Calculated properties

At the r2SCAN level, ScZr6N8 in Fm-3m shows a plasma energy of 5.39 eV, a √⟨v_F²⟩ of 9.47 ×10⁵ m/s and a ρλ of 16.4 ×10⁻¹⁶ Ω m².

According to r²SCAN+rVV10, Ca6SiBi2 in P-62m has a plasma energy of 1.59 eV, a √⟨v_F²⟩ of 2.39 ×10⁵ m/s, a ρλ of 50.4 ×10⁻¹⁶ Ω m², a minimum plasma energy ħω_p of 1.55 eV, a largest intraband plasma frequency of 1.66 eV and a resistivity scaling figure of merit ρλ for the best axis of 47.3 ×10⁻¹⁶ Ω m².

According to r²SCAN+rVV10, V2WSe6 in C2/m has a plasma energy of 1.14 eV, a √⟨v_F²⟩ of 2.05 ×10⁵ m/s, a ρλ of 84.1 ×10⁻¹⁶ Ω m², a minimum plasma energy ħω_p of 0.37 eV, a largest intraband plasma frequency of 1.56 eV and a resistivity scaling figure of merit ρλ for the best axis of 47.0 ×10⁻¹⁶ Ω m².

At the r2SCAN level, BaFe2Ga9 in P6/mmm shows a plasma energy of 2.33 eV, a √⟨v_F²⟩ of 4.34 ×10⁵ m/s, a ρλ of 50.3 ×10⁻¹⁶ Ω m², a minimum plasma energy ħω_p of 2.13 eV, a largest intraband plasma frequency of 2.67 eV and a resistivity scaling figure of merit ρλ for the best axis of 31.4 ×10⁻¹⁶ Ω m².

According to r2SCAN, Y3MnNi8 in R3m has a plasma energy of 2.76 eV, a √⟨v_F²⟩ of 2.74 ×10⁵ m/s, a ρλ of 19.1 ×10⁻¹⁶ Ω m², a minimum plasma energy ħω_p of 2.72 eV, a largest intraband plasma frequency of 2.78 eV and a resistivity scaling figure of merit ρλ for the best axis of 18.8 ×10⁻¹⁶ Ω m².

According to r2SCAN, BaRhCuSb2 in P4/nmm has a plasma energy of 3.86 eV, a √⟨v_F²⟩ of 4.73 ×10⁵ m/s, a ρλ of 17.3 ×10⁻¹⁶ Ω m², a minimum plasma energy ħω_p of 1.40 eV, a largest intraband plasma frequency of 4.62 eV and a resistivity scaling figure of merit ρλ for the best axis of 12.3 ×10⁻¹⁶ Ω m².

According to r2SCAN, ThNb3O9 in P21/m has a plasma energy of 0.39 eV, a √⟨v_F²⟩ of 0.97 ×10⁵ m/s, a ρλ of 395 ×10⁻¹⁶ Ω m², a minimum plasma energy ħω_p of 0.22 eV, a largest intraband plasma frequency of 0.54 eV and a resistivity scaling figure of merit ρλ for the best axis of 267 ×10⁻¹⁶ Ω m².

At the r2SCAN level, YAu4Bi in F-43m shows a plasma energy of 1.37 eV, a √⟨v_F²⟩ of 3.49 ×10⁵ m/s and a ρλ of 99.5 ×10⁻¹⁶ Ω m².